Computed values

ZrTiC(11-20) in #160, 4.8 Å thick film
functional: PET-OMAD-S (machine-learned potential)
surface energy γ: 2.5 J/m^2

RbKH2 in R-3m
functional: r2SCAN+D3(BJ)
calculated widest band gap in the vicinity of the Fermi level: 3.543 eV
calculated ε(lowest unoccupied) − ε(highest occupied): 3.543 eV

TaPtS3Se, 2D slab
functional: LDA
mean density of states in a window of roughly ±0.4 eV centred on EF: 0.464 states/eV per atom

TaNbSi in P3m1, (11-20) surface, 8.4 Å film
functional: PBE
mean density of states in a window of roughly ±0.2 eV centred on EF: 0.824 states/eV per atom